Calculated properties

| crystal | symmetry | theory | CIE L* | a* value | CIE b* | CIELAB chroma |
|---|---|---|---|---|---|---|
| L21 Pd$_2$MnSb | - | DFT (r2SCAN) | 74 | -5 | 1 | 5 |
| hexagonal TiCoIn | P$\bar{6}$2m | DFT (r2SCAN) | 81 | -1 | 0.00 | 1 |
| monoclinic Ba$_2$PdAu | P2$_1$/m | DFT (r2SCAN) | 71 | 1 | 1 | 1 |
| cubic ScHfIrPd | F$\bar{4}$3m | DFT (r2SCAN) | 71 | 12 | 18 | 22 |
| orthorhombic Nb$_{12}$Sn$_3$As | Pmmm | DFT (r2SCAN) | 80 | -1 | 2 | 2 |
| hexagonal ScFe$_4$B | P6/mmm | DFT (r2SCAN) | 80 | 1 | 4 | 4 |
| Mg2Ga2Al3 | Cmmm | DFT (r2SCAN) | 93 | -1 | 0.00 | 1 |
| tetragonal TiHg | P4/mmm | DFT (r2SCAN) | 76 | -2 | 5 | 5 |
| tetragonal TiGa$_2$Al | I4/mmm | DFT (r2SCAN) | 77 | 2 | -3 | 4 |
| Sr2PdPt4As3 | P-4m2 | DFT (r2SCAN) | 75 | -3 | 1 | 3 |
| tetragonal VRuAu | P4/nmm | DFT (r2SCAN) | 84 | -1 | 0.00 | 1 |
| tetragonal Pd$_4$Ag$_3$Al | I4/mmm | DFT (r2SCAN) | 82 | 0.00 | 4 | 4 |
| BaSrF2 | R-3m | DFT (r2SCAN) | 60 | 9 | 13 | 16 |
| Pd4Cu3Ga | I4/mmm | DFT (r2SCAN) | 82 | 1 | 7 | 7 |
| Mg14ZnAlO16 | Pmmm | DFT (r2SCAN) | 28 | 28 | 6 | 29 |
| Ca4Pt2Au | R-3m | DFT (r2SCAN) | 72 | -3 | -1 | 3 |